DFT results

## ZrTi₃Si₃Ge (Pm), +2.4% (001) biaxial strain
r²SCAN results
lattice constant a: 5.236 Å
lattice constant b: 3.788 Å
lattice constant c: 6.567 Å
density: 4.994 g/cm³
mean distance to the nearest neighbour: 2.566 Å
shortest distance from Zr to its first shell of neighbours: 2.683 Å

## Ba₂AgSb (Fm3̄m), -0.5% (110) biaxial strain
PBE results
theoretical smallest direct gap: 0.619 eV